{"formula": "Mn4FeNi5", "sg": "P2/m", "xc": "PBEsol", "average distance from Fe to its 12 nearest neighbors [Å]": 2.465, "average distance from Ni to its 12 nearest neighbors [Å]": 2.467}
{"formula": "Fe3Ir8", "sg": "C2/m", "xc": "PBEsol", "average distance from Fe to its 12 nearest neighbors [Å]": 2.657}
{"formula": "PdFe6", "sg": "C2/m", "xc": "PBEsol", "average distance from Fe to its 12 nearest neighbors [Å]": 2.588}
{"formula": "Fe5Ga", "sg": "C2/m", "xc": "r2SCAN", "average distance from Fe to its 12 nearest neighbors [Å]": 2.616}
{"formula": "Rh8FeCo", "sg": "Cmmm", "xc": "PBEsol", "average distance from Fe to its 12 nearest neighbors [Å]": 2.593}